Compound & Space group & System & Method & Remark & Result & expt. \\
\hline
Zr2PdGa & P4/mmm, #123 & (110) slab, slab thickness = 4.3 Å & WC & - & near-Fermi-level density of states (DOS, window half-width ≈ 0.2 eV) 1.610 states/eV per atom & - \\
Mn4AlC2As & P-6m2, #187 & - & HISS & - & near-Fermi-level density of states (DOS, window half-width ≈ 0.2 eV) 0.245 states/eV per atom; spin polarisation near the Fermi level 5.73 %; highest spin moment of any atom 3.085 μB & - \\
Sc4HfN5 & Immm, #71 & (010) slab, slab thickness = 6.7 Å & HSE06 & - & near-Fermi-level density of states (DOS, window half-width ≈ 0.2 eV) 0.145 states/eV per atom & - \\
NiAu & P4/nmm, #129 & - & HSE06 & - & near-Fermi-level density of states (DOS, window half-width ≈ 0.2 eV) 0.218 states/eV per atom; highest spin moment of any atom 0.848 μB & - \\
Ag3Al & R-3m, #166 & (11-20) slab, slab thickness = 5.8 Å & PBEsol & doubtful & near-Fermi-level density of states (DOS, window half-width ≈ 0.2 eV) 0.402 states/eV per atom & - \\
BiIn2SbTe6 & Pm & sheet, 2 layers & LDA & - & near-Fermi-level density of states (DOS, window half-width ≈ 0.2 eV) 0.080 states/eV per atom & - \\
ScSnTe & P4/nmm, #129 & (001) slab, slab thickness = 8.8 Å & PBEsol & - & near-Fermi-level density of states (DOS, window half-width ≈ 0.2 eV) 0.971 states/eV per atom & - \\
Hf2N & Pnnm, #58 & (010) slab, slab thickness = 8.2 Å & optB88-vdW & - & near-Fermi-level density of states (DOS, window half-width ≈ 0.2 eV) 0.863 states/eV per atom & - \\
Hf2CoSi2 & C2/m, #12 & (010) slab, slab thickness = 5.8 Å & r2SCAN & - & near-Fermi-level density of states (DOS, window half-width ≈ 0.2 eV) 0.874 states/eV per atom & - \\
Hf3FeRh2 & P4/mmm, #123 & (101) slab, slab thickness = 11.9 Å & LDA & - & near-Fermi-level density of states (DOS, window half-width ≈ 0.2 eV) 0.822 states/eV per atom; spin polarisation near the Fermi level 6.49 %; highest spin moment of any atom 0.441 μB & - \\
Ca2Rh & Fm-3m, #225 & (111) slab, slab thickness = 3.9 Å & PBEsol & - & near-Fermi-level density of states (DOS, window half-width ≈ 0.2 eV) 0.790 states/eV per atom & - \\
Y4ZnAl & - & film with its surfaces parallel to the (101) planes, about 10 Å thick, with scandium in place of the outermost yttrium & vdW-DF-cx & - & near-Fermi-level density of states (DOS, window half-width ≈ 0.2 eV) 1.296 states/eV per atom & - \\
Zr3MoC2N2 & Cm, #8 & (010) slab, slab thickness = 8.0 Å & HSE06 & - & near-Fermi-level density of states (DOS, window half-width ≈ 0.2 eV) 0.273 states/eV per atom & - \\
CoPdNi2 & P3m1 & (11-20) surface, 7.7 Å film & PBEsol & - & near-Fermi-level density of states (DOS, window half-width ≈ 0.2 eV) 1.398 states/eV per atom; spin polarisation near the Fermi level -76.61 %; highest spin moment of any atom 2.018 μB & - \\
α-ZrSi & Pnma, #62 & (110) slab, slab thickness = 6.6 Å & LDA & - & near-Fermi-level density of states (DOS, window half-width ≈ 0.2 eV) 0.485 states/eV per atom & - \\
ScHfP2 & R-3m & (10-10) surface, 10.6 Å film & r2SCAN+SOC & - & near-Fermi-level density of states (DOS, window half-width ≈ 0.2 eV) 0.461 states/eV per atom & - \\
MnFe2Ni & P4mm & (110) surface, 3.4 Å film & HISS & - & near-Fermi-level density of states (DOS, window half-width ≈ 0.2 eV) 0.254 states/eV per atom; spin polarisation near the Fermi level -3.14 %; highest spin moment of any atom 4.204 μB & - \\
Mn2As & F-43m, #216 & - & PBEsol & doubtful & near-Fermi-level density of states (DOS, window half-width ≈ 0.2 eV) 0.577 states/eV per atom; avg. Fermi velocity vF 2.729 10⁵ m/s; spin polarisation near the Fermi level 99.14 %; highest spin moment of any atom 2.154 μB & Mn2As (Cu2Sb (C38) type, P4/nmm): ordered moment 3.7 μB (for Mn, 298 K, A site, neutron diffraction) \\
TiVN & P4/nmm, #129 & - & r2SCAN & - & near-Fermi-level density of states (DOS, window half-width ≈ 0.2 eV) 0.452 states/eV per atom & - \\
GdPtSi & - & film with its surfaces parallel to the (110) planes, roughly 7 angstroms thick & PBEsol & - & near-Fermi-level density of states (DOS, window half-width ≈ 0.2 eV) 0.767 states/eV per atom; spin polarisation near the Fermi level -4.21 %; highest spin moment of any atom 6.995 μB & - \\
TiNbSi4 & F222, #22 & (110) slab, slab thickness = 8.3 Å & PBEsol & - & near-Fermi-level density of states (DOS, window half-width ≈ 0.2 eV) 0.475 states/eV per atom & - \\
V2Rh3 & Immm, #71 & (110) slab, slab thickness = 6.5 Å & PBEsol & - & near-Fermi-level density of states (DOS, window half-width ≈ 0.2 eV) 0.988 states/eV per atom & - \\
Mn2Co3Ge & P-3m1, #164 & (10-10) slab, slab thickness = 3.5 Å & PBEsol & - & near-Fermi-level density of states (DOS, window half-width ≈ 0.2 eV) 1.246 states/eV per atom; spin polarisation near the Fermi level -32.12 %; highest spin moment of any atom 3.618 μB & - \\
La4Sc & I4/mmm, #139 & - & HSE06 & - & near-Fermi-level density of states (DOS, window half-width ≈ 0.2 eV) 1.060 states/eV per atom & - \\
Co3Pt2NiSi3 & P3m1, #156 & - & HSE06 & - & near-Fermi-level density of states (DOS, window half-width ≈ 0.2 eV) 0.266 states/eV per atom & - \\
V5Cr3 & P4/mmm & (110) surface, 8.2 Å film & r2SCAN+rVV10 & - & near-Fermi-level density of states (DOS, window half-width ≈ 0.2 eV) 1.025 states/eV per atom & - \\
ZrNb2MoN4 & P3m1, #156 & (11-20) slab, slab thickness = 4.5 Å & r2SCAN & - & near-Fermi-level density of states (DOS, window half-width ≈ 0.2 eV) 0.600 states/eV per atom & - \\
La4GeSb & P21/m & (100) surface, 12.2 Å film & LDA & - & near-Fermi-level density of states (DOS, window half-width ≈ 0.2 eV) 0.978 states/eV per atom & - \\
HfTiNi2 & - & film with its surfaces parallel to the (11-20) planes, slab thickness of about 8 Å, indexed in the ordered cell, Ni atoms nearest the surface replaced with Co & PBEsol & - & near-Fermi-level density of states (DOS, window half-width ≈ 0.2 eV) 0.866 states/eV per atom & - \\
Ti6CoCu5 & Cmm2, #35 & (010) slab, slab thickness = 6.5 Å & optPBE-vdW & - & near-Fermi-level density of states (DOS, window half-width ≈ 0.2 eV) 0.880 states/eV per atom & - \\
Sc2GeTe & P6_3/mmc, #194 & - & PBEsol & - & near-Fermi-level density of states (DOS, window half-width ≈ 0.2 eV) 0.236 states/eV per atom & - \\
Ta2NbW2Mo4 & C2/m, #12 & (100) slab, slab thickness = 19.3 Å & SCAN+rVV10 & - & near-Fermi-level density of states (DOS, window half-width ≈ 0.2 eV) 0.592 states/eV per atom & - \\